Simulation summary

formula  space group  system  theory  remark  result
Li2MgHgSb2  P-4m2  -  PBEsol  -  calculated smallest direct gap 0.147 eV
HfZrTiS6  Cm  -  PET-OMAD-S+D3(BJ) (machine-learned potential)  without LO-TO splitting  top optical phonon 354 cm⁻¹
Ti2VSi3  Amm2  +1.6% biaxial strain in the (100) plane  PBEsol  without LO-TO splitting  top optical phonon 405 cm⁻¹
InGa2P2As  I-4m2  -  vdW-DF3-opt2  -  mean electron mass 0.05 electron masses
YCa2SbO6  R3  -  HISS  -  calculated smallest direct gap 6.874 eV
Ta4ZnAlN2  P-6m2  -  PBEsol  -  density of states within about 0.2 eV of the Fermi level 0.490 states/eV per atom; shear modulus (Hill average) 91.69 GPa; Young's modulus (Hill average) 241.8 GPa; elastic constant C11 316.6 GPa; elastic constant C12 176.8 GPa; elastic constant C13 170.3 GPa
Ta4Cr3RuN4  I4mm  -  r2SCAN  -  volume 11 Å³ per atom
ordered Al0.5Ga0.5Te  P4/mmm  -  RPA@r2SCAN  -  energy of mixing from GaTe and AlTe in the Fm-3m structure -11.87 meV/atom
Ga3Al2P2Sb3  R3m  -  LDA  doubtful: the gap is so narrow that the bands may be crossed or inverted  calculated band gap 0.1 eV
In3GaTeSe2S  Pm  -  PBEsol  doubtful: it relaxed to a cell whose proportions differ from the given one's by over 8%  volume 25 Å³ per atom
CdAg2TiS4  I-4  -  HSE06  -  calculated band gap 2.1 eV
zinc blende ZnO  -  -  HSE06  -  highest zone-centre vibration of the computed cell 558.6 cm⁻¹
Pr2CoCu3B4  C222  -  HSE06  -  net moment 0.6 μB per atom
W4GeSi7  P4mm  -  r2SCAN  -  volume 14 Å³ per atom
NaLi2AcP2  P-3m1  (0001) biaxial strain, ε = -3%  MACE-MPA-0 (machine-learned potential)  -  energy relative to the unstrained cell 12.90 meV/atom; mean in-plane stress, positive in tension -3.389 GPa
HfVF6  Fm-3m  -  SCAN+rVV10  -  energy of formation -3.7 eV per atom
ordered Ge0.25Sn0.625Si0.125  Cmm2  -  HSE06  -  volume 32 Å³ per atom
CdZn3S3Te  Cm  uniaxial strain ε = +3% along [100]  Stillinger-Weber (force field)  -  lowest optical phonon at the zone centre (negative if imaginary) 76.34 cm⁻¹
SrHfP2O8  P-3  -  PBEsol  -  lowest optical phonon at the zone centre (negative if imaginary) -52.27 cm⁻¹; mean electronic relative permittivity 3.114; long-wavelength refractive index (mean over directions) 1.765; birefringence (extraordinary less ordinary index) 0.000
CaSn3Se4  Pm-3m  -  PET-OMAD-S (machine-learned potential)  -  energy of formation -0.8 eV per atom
VFeCoGa  F-43m  (001) biaxial strain, ε = -0.8%  SevenNet-0 (machine-learned potential)  without LO-TO splitting  top optical phonon 208 cm⁻¹
ordered Ge0.5Si3.5C  R3m  (0001) biaxial strain, ε = -3%  OFR2  -  density of states within about 0.2 eV of the Fermi level 0.136 states/eV per atom; energy relative to the unstrained cell 19.09 meV/atom; mean in-plane stress, positive in tension -6.072 GPa
ZnSbSe  Pmn21  -  rev-vdW-DF2  -  energy of formation -0.2 eV per atom
Cu2CdSnTe4  I-42m  uniaxial strain ε = +1.6% along [001]  r2SCAN  -  energy relative to the unstrained cell 0.866 meV/atom; uniaxial stress, positive in tension 0.591 GPa